At the DFT-LDA level, anatase TiO<sub>2</sub>:Sc,F (1 Sc replacing Ti, 1 F replacing O, 8-formula-unit cell) (lowest arrangement found, stress-free, space group Cmm2, the ideal anatase cell's axes a ≤ b, single domain at 0 K and fixed strain) (remark: the same calculation in r2SCAN+rVV10 missed its lab check) shows a mean static permittivity of 41.1, a static permittivity along a of 42.3, a static permittivity along b of 57.5 and a static permittivity along c of 23.3.
According to DFT-LDA, monoclinic P21/c Hf<sub>0.5</sub>Zr<sub>0.5</sub>O<sub>2</sub> doped with 6.25% Ge on the cation sites (zero pressure, one Hf<sub>15</sub>Zr<sub>15</sub>Ge<sub>2</sub>O<sub>64</sub> SQS) has a mean static permittivity (at fixed strain) of 18.5, a lowest principal static permittivity (at fixed strain) of 15.4, a middle principal static permittivity (at fixed strain) of 19.0 and a highest principal static permittivity (at fixed strain) of 21.0.
According to DFT-LDA, Be-doped rock-salt MgO (2 Be replacing Mg in 16 formula units) (one quasi-random cell, (001) film at -1% biaxial strain, space group P1, pseudocubic axes a ≤ b, single domain at 0 K and fixed strain) (remark: the same calculation in r2SCAN+rVV10 missed its lab check; r2SCAN+rVV10 misses the rise in permittivity seen in real (Be,Mg)O films) has a mean static permittivity of 9.87, a static permittivity normal to the film of 10.4, a static permittivity along a of 9.13, a static permittivity along b of 10.1 and a static permittivity along c of 10.4.
According to r²SCAN+rVV10 with PBEsol's Born charges and ε∞, anatase TiO2 with 2 La for Ti and 2 interstitial H in 8 formula units (lowest arrangement found, stress-free, space group P-1, the ideal anatase cell's axes a ≤ b, single domain at 0 K and fixed strain) (remark: this method missed its lab check; the anatase cell is partly reconstructed) has a mean static permittivity of 22.9, a static permittivity along a of 26.5, a static permittivity along b of 25.8 and a static permittivity along c of 16.4.
According to r2SCAN meta-GGA, HfO<sub>2</sub>:(Lu,Nb) in the polar Pca2₁ phase, on 6.25% and 6.25% of cation sites respectively (zero pressure, one Hf<sub>28</sub>Lu<sub>2</sub>Nb<sub>2</sub>O<sub>64</sub> SQS) has a mean static permittivity (at fixed strain) of 22.7, a static permittivity along the long axis a (at fixed strain) of 20.0, a static permittivity along b (at fixed strain) of 24.9 and a static permittivity along the polar axis c (at fixed strain) of 23.1.
According to DFT (PBEsol), monoclinic P21/c Hf<sub>0.5</sub>Zr<sub>0.5</sub>O<sub>2</sub> (coherent with the (101) plane of the polar phase at -3% biaxial strain, in its own most stable orientation, one SQS supercell (Hf<sub>16</sub>Zr<sub>16</sub>O<sub>64</sub>)) (remark: not checked against measurements; the monoclinic phase is strongly distorted) has a mean static permittivity (at fixed strain) of 24.6, a static permittivity normal to the film (at fixed strain, with its long axis at about 45° to the film's normal, its twofold axis in the film's plane and the normal within its acute angle) of 21.4, a mean optical permittivity of 5.13, a lowest principal static permittivity (at fixed strain) of 17.4, a middle principal static permittivity (at fixed strain) of 21.8 and a highest principal static permittivity (at fixed strain) of 34.6.
According to DFT-LDA, a periodic stack of TiO<sub>2</sub> and ZrO<sub>2</sub> (110) layers sharing one rutile lattice (period of 2 + 2 cation planes, zero-stress cell, P-1 symmetry, axes of the ideal rutile cell with a ≤ b, single domain, constant strain, T = 0 K) (remark: the same calculation in r2SCAN+rVV10 missed its lab check; undoped rutile TiO2 comes out much too soft) has a mean static permittivity of 53.5, a static permittivity normal to the layers of 51.7, a static permittivity along a of 39.0, a static permittivity along b of 41.4 and a static permittivity along c of 80.1.
At the DFT-LDA level, monoclinic (P21/c) ZrO2 (clamped to the polar phase's (101) plane at +1% biaxial strain, in its own lowest orientation) (remark: not checked against measurements) shows a mean static permittivity (at fixed strain) of 22.6, a static permittivity normal to the film (at fixed strain, with its long axis in the film's plane and its twofold axis at about 45° to the film's normal) of 22.9, a mean optical permittivity of 5.49, a lowest principal static permittivity (at fixed strain) of 19.4, a middle principal static permittivity (at fixed strain) of 22.8 and a highest principal static permittivity (at fixed strain) of 25.5.
At the HSE06 hybrid DFT level, Hf<sub>0.5</sub>Zr<sub>0.5</sub>O<sub>2</sub>:Si (polar orthorhombic, Pca2_1) with Si on 3.12% of cation sites and 1.56% of O sites vacant, the vacancies uncompensated (zero pressure, one Zr<sub>16</sub>Hf<sub>15</sub>SiO<sub>63</sub> SQS) (remark: not checked against measurements) shows a mean static permittivity (at fixed strain) of 22.7, a mean optical permittivity of 4.62, a static permittivity along the long axis a (at fixed strain) of 19.9, a static permittivity along b (at fixed strain) of 23.9 and a static permittivity along the polar axis c (at fixed strain) of 24.3.
According to DFT (PBEsol), tetragonal (P42/nmc) ZrO2 with Te on 3.12% of the cation sites (stress-free, one quasi-random Zr31TeO64 cell) (remark: the same calculation in r2SCAN+rVV10 missed its lab check) has a mean static permittivity (at fixed strain) of 53.3, a lowest principal static permittivity (at fixed strain) of 21.6, a middle principal static permittivity (at fixed strain) of 66.3 and a highest principal static permittivity (at fixed strain) of 72.1.
At the DFT (PBEsol) level, tetragonal Hf<sub>0.5</sub>Zr<sub>0.5</sub>O<sub>2</sub>:Si (P42/nmc, Si at 6.25% of cations) (coherent with the (111) plane of the polar phase at -3% biaxial strain, in its own most stable orientation, one SQS supercell (Hf<sub>15</sub>Zr<sub>15</sub>Si<sub>2</sub>O<sub>64</sub>)) (remark: the same calculation in r2SCAN+rVV10 missed its lab check; the tetragonal cell is distorted, and is tetragonal only on average) shows a mean static permittivity (at fixed strain) of 24.4, a static permittivity normal to the film (at fixed strain, with its fourfold axis at about 55° to the film's normal) of 21.9, a lowest principal static permittivity (at fixed strain) of 19.3, a middle principal static permittivity (at fixed strain) of 22.3 and a highest principal static permittivity (at fixed strain) of 31.4.
According to DFT (PBEsol), polar orthorhombic Hf<sub>0.5</sub>Zr<sub>0.5</sub>O<sub>2</sub> (space group 29) with cation-site Cd at 3.12% and compensating O vacancies on 1.56% of the O sublattice (zero pressure, one Zr<sub>16</sub>Hf<sub>15</sub>CdO<sub>63</sub> SQS) has a mean static permittivity (at fixed strain) of 24.2, a static permittivity along the long axis a (at fixed strain) of 21.3, a static permittivity along b (at fixed strain) of 26.1 and a static permittivity along the polar axis c (at fixed strain) of 25.2.
At the DFT-LDA level, polar orthorhombic HfO<sub>2</sub> (space group 29) with cation-site Sr at 3.12% and compensating O vacancies on 1.56% of the O sublattice ((001) film, -1% biaxial strain, one Hf<sub>31</sub>SrO<sub>63</sub> SQS) (remark: not checked against measurements) shows a mean static permittivity (at fixed strain) of 20.5, a static permittivity normal to the film (at fixed strain) of 21.2, a mean optical permittivity of 5.11, a static permittivity along the long axis a (at fixed strain) of 18.4, a static permittivity along b (at fixed strain) of 21.7 and a static permittivity along the polar axis c (at fixed strain) of 21.2.
At the HSE06 hybrid DFT level, tetragonal (P42/nmc) ZrO2 with Sr on 3.12% of the cation sites and Mo on 3.12% of the cation sites (stress-free, one quasi-random Zr30SrMoO64 cell) (remark: the same calculation in r2SCAN+rVV10 missed its lab check) shows a mean static permittivity (at fixed strain) of 43.5, a lowest principal static permittivity (at fixed strain) of 20.7, a middle principal static permittivity (at fixed strain) of 50.9 and a highest principal static permittivity (at fixed strain) of 58.8.
At the r²SCAN+rVV10 level, polar orthorhombic Hf<sub>0.5</sub>Zr<sub>0.5</sub>O<sub>2</sub> (space group Pca2_1) with 12.5% of the cations replaced by Al and 6.25% of the anions replaced by F (zero pressure, one Hf<sub>14</sub>Zr<sub>14</sub>Al<sub>4</sub>O<sub>60</sub>F<sub>4</sub> SQS) (remark: a more distorted form of the stress-free polar phase is lower) shows a mean static permittivity (at fixed strain) of 24.3, a static permittivity along the long axis a (at fixed strain) of 19.2, a static permittivity along b (at fixed strain) of 24.0 and a static permittivity along the polar axis c (at fixed strain) of 29.7.
At the HSE06 hybrid DFT level, polar orthorhombic (Pca21) ZrO2 with Y on 6.25% of the cation sites, compensating vacancies on 1.56% of the O sites and uncompensated vacancies on 1.56% of the O sites (stress-free, one quasi-random Zr30Y2O62 cell) (remark: not checked against measurements) shows a mean static permittivity (at fixed strain) of 25.5, a mean optical permittivity of 4.77, a static permittivity along the long axis a (at fixed strain) of 21.0, a static permittivity along b (at fixed strain) of 26.5 and a static permittivity along the polar axis c (at fixed strain) of 29.1.
According to r2SCAN meta-GGA, (Sc, Ta) co-doped monoclinic ZrO<sub>2</sub> (P21/c) with 3.12% Sc and 3.12% Ta on the cation sites (zero pressure, one Zr<sub>30</sub>ScTaO<sub>64</sub> SQS) has a mean static permittivity (at fixed strain) of 20.2, a lowest principal static permittivity (at fixed strain) of 16.6, a middle principal static permittivity (at fixed strain) of 21.2 and a highest principal static permittivity (at fixed strain) of 22.9.
According to r²SCAN+rVV10 with PBEsol's Born charges and ε∞, perovskite BaTiO3 with 1 Y for Ti and 1 F for O in 8 formula units (lowest arrangement found, stress-free, space group P1, pseudocubic axes a ≤ b ≤ c, single domain at 0 K and fixed strain) (remark: this method missed its lab check; the cell is polar, so this may be a frozen ferroelectric's response) has a mean static permittivity of 30.6, a static permittivity along a of 32.8, a static permittivity along b of 28.3 and a static permittivity along c of 30.7.
At the r²SCAN+rVV10 with PBEsol's Born charges and ε∞ level, CaZrO<sub>3</sub> perovskite ((001) film coherently strained by -1% in plane, P21/m, pseudocubic frame with a ≤ b, monodomain at 0 K and fixed strain) (remark: not checked against measurements) shows a mean static permittivity of 33.5, a static permittivity normal to the film of 31.5, a static permittivity along a of 25.2, a static permittivity along b of 43.7 and a static permittivity along c of 31.5.
According to DFT (PBEsol), monoclinic P21/c ZrO<sub>2</sub> doped with 3.12% Sn on the cation sites (zero pressure, one Zr<sub>31</sub>SnO<sub>64</sub> SQS) has a mean static permittivity (at fixed strain) of 20.5, a lowest principal static permittivity (at fixed strain) of 16.8, a middle principal static permittivity (at fixed strain) of 21.3 and a highest principal static permittivity (at fixed strain) of 23.4.
At the r2SCAN meta-GGA level, the tetragonal (P42/nmc) phase of Hf<sub>0.5</sub>Zr<sub>0.5</sub>O<sub>2</sub> doped with Ga on 6.25% of cation sites, with 1.56% of the O sites vacant for charge compensation (coherent with the (111) plane of the polar phase at -3% biaxial strain, in its own most stable orientation, one SQS supercell (Hf<sub>15</sub>Zr<sub>15</sub>Ga<sub>2</sub>O<sub>63</sub>)) (remark: the same calculation in r2SCAN+rVV10 missed its lab check; the tetragonal cell is distorted, and is tetragonal only on average) shows a mean static permittivity (at fixed strain) of 24.7, a static permittivity normal to the film (at fixed strain, with its fourfold axis at about 55° to the film's normal) of 23.7, a lowest principal static permittivity (at fixed strain) of 16.8, a middle principal static permittivity (at fixed strain) of 28.2 and a highest principal static permittivity (at fixed strain) of 29.1.
According to DFT-LDA, ZrO<sub>2</sub>:(Y,Ta) in the polar Pca2₁ phase, on 6.25% and 6.25% of cation sites respectively ((001) film, 0% biaxial strain, one Zr<sub>28</sub>Y<sub>2</sub>Ta<sub>2</sub>O<sub>64</sub> SQS) (remark: not checked against measurements) has a mean static permittivity (at fixed strain) of 24.9, a static permittivity normal to the film (at fixed strain) of 25.8, a mean optical permittivity of 5.49, a static permittivity along the long axis a (at fixed strain) of 21.5, a static permittivity along b (at fixed strain) of 27.2 and a static permittivity along the polar axis c (at fixed strain) of 25.8.
According to r²SCAN+rVV10, Hf<sub>0.5</sub>Zr<sub>0.5</sub>O<sub>2</sub>:Gd (6.25 cat%) in the monoclinic P21/c phase with compensating V_O on 1.56% of sites (coherent with the (001) plane of the polar phase at +1% biaxial strain, in its own most stable orientation, one SQS supercell (Hf<sub>15</sub>Zr<sub>15</sub>Gd<sub>2</sub>O<sub>63</sub>)) (remark: not checked against measurements) has a mean static permittivity (at fixed strain) of 18.8, a static permittivity normal to the film (at fixed strain, with its long axis along the film's normal and its twofold axis in the film's plane) of 15.9, a mean optical permittivity of 4.68, a lowest principal static permittivity (at fixed strain) of 15.6, a middle principal static permittivity (at fixed strain) of 20.2 and a highest principal static permittivity (at fixed strain) of 20.7.
At the DFT (PBEsol) level, ZrO<sub>2</sub>:(In,Ta) in the polar Pca2₁ phase, on 12.5% and 12.5% of cation sites respectively (zero pressure, one Zr<sub>24</sub>In<sub>4</sub>Ta<sub>4</sub>O<sub>64</sub> SQS) shows a mean static permittivity (at fixed strain) of 26.7, a static permittivity along the long axis a (at fixed strain) of 23.0, a static permittivity along b (at fixed strain) of 29.3 and a static permittivity along the polar axis c (at fixed strain) of 27.7.